According to HSE06 on r2SCAN geometries, AlAs [F-43m] (in biaxial tension in (110), equal strains in the plane, free along its normal) (remark: not checked against measurements) has an ideal strength under biaxial loading estimated at the strain where the r2SCAN stress–strain curve peaks of 14.3 GPa.
According to RPBE, ruthenium monosilicide [Pm-3m, no. 221] (under equibiaxial tensile strain in the (110) plane, relaxed along the normal) (remark: not checked against measurements; in r2SCAN an instability sets in before the peak) has a theoretical strength σ_th under biaxial loading (first maximum of true stress vs. strain) of 22.0 GPa and a biaxial engineering strain ε_peak corresponding to the peak stress of 12 %.